First-principles data

We ran PBEsol+U on TiGeSi<sub>2</sub>N<sub>4</sub>O<sub>2</sub> in P1 (remark: doubtful: it includes the strain energy of another functional's geometry) and found that its enthalpy of mixing ΔH<sub>mix</sub> from the Cc end members GeSiN<sub>2</sub>O and TiSiN<sub>2</sub>O is 9.070 meV/atom.